InAl$_{3}$O$_{6}$ (R3)
functional: TPSS
effective mass of electrons: 0.35 m₀

AsTaF$_{8}$ (Cmmm), at a pressure of 0.5 GPa
functional: PBE+D3(BJ)
remark: doubtful: the result may have an error that comes from the set-up or the analysis
effective mass of electrons: 1.78 m₀

Pb4SSe2Te (Pm)
functional: GLLB-SC
effective mass of electrons: 0.56 m₀

ZnSn$_{3}$O$_{4}$ (I4mm), -1% [001] uniaxial strain
functional: r²SCAN+D3(BJ)
effective mass of electrons: 0.32 m₀

CdS (cadmium sulfide) (P6$_{3}$mc)
functional: PBEsol
effective mass of electrons: 0.11 m₀
measured: CdS (phase not stated): electron mass = 0.21 m_e (averaged effective mass)

GaAl7P8 (Pm)
functional: optB88-vdW
effective mass of electrons: 0.34 m₀

Y$_{2}$Ge$_{2}$O$_{5}$ (P-3m1)
functional: rev-vdW-DF2
effective mass of electrons: 0.42 m₀

cubic SrHfO3 (Pm-3m)
functional: PBEsol
effective mass of electrons: 0.46 m₀